First-principles data

Mo3Cr4 in I4/mmm, (110) surface, 4.2 Å film
functional: r2SCAN meta-GGA
specific surface energy: 2.97 J m-2

InTi3N in C2/m, no. 12
functional: vdW-DF-cx
remark: doubtful: it includes the strain energy of another functional's geometry
formation enthalpy: -1.03 eV atom⁻¹

ordered Sn0.125Ge0.625Si0.25 in I-4, no. 82, substitutional In impurity at the Sn site, with 20% indium
functional: mBEEF
calculated largest energy gap near the Fermi level: 0.547 eV
calculated occupied-unoccupied gap: 0.000 eV

ordered Mg0.75Hg0.25Te in P-43m, no. 215, substitutional In impurity at the Hg site, 1 out of 4
functional: HSE06 hybrid DFT
substitution energy: 0.35 eV

ordered HfSSe0.25Te0.75 in P3m1, no. 156, substitutional Nb impurity at the Hf site (next to 3 S and 3 Se), 1 out of 12
functional: rev-vdW-DF2
remark: doubtful: it includes the strain energy of another functional's geometry
substitution energy: 2.26 eV

Ga2Ti6C in P-62m, no. 189, substitutional Zr impurity at the Ti site (14-fold site), 1 out of 18
functional: r2SCAN meta-GGA
cell parameter a: 6.989 Å
unit-cell edge length c: 3.189 Å
average distance from the impurity site to the 2 nearest atoms: 2.404 Å
relative change in volume per atom: 1.748 %

Ga2Sr2Ge in C2/m, no. 12, neutral Kr interstitial, 30 atoms per supercell
functional: r2SCAN+D3(BJ)-ATM+SOC
D(E) averaged from about 0.4 eV below to about 0.4 eV above EF: 0.353 states/eV per atom

ordered In0.25Al0.625Ga0.125Te0.25Se0.25S0.5 in Cm, no. 8
functional: HSE06+D3
mean atomic volume: 26.1 A^3/atom

Ni8Ti15Sc in R-3m, no. 166
functional: HISS
D(E) averaged from about 0.4 eV below to about 0.4 eV above EF: 0.482 states/eV per atom

AgLaCaTe3(010) surface in P21/m, no. 11, 8.7 Å thick layer
functional: HSE06 hybrid DFT
remark: doubtful: it includes the strain energy of another functional's geometry
specific surface energy: 0.66 J m-2

Al6Au3Sr2 in P-62m, no. 189
functional: PET-OMAD-S (machine-learned potential)
mean atomic volume: 20.9 A^3/atom

Ag4SrGe2(100) surface in Cmmm, no. 65, 8.8 Å thick layer
functional: PET-OMat-S (machine-learned potential)
specific surface energy: 0.79 J m-2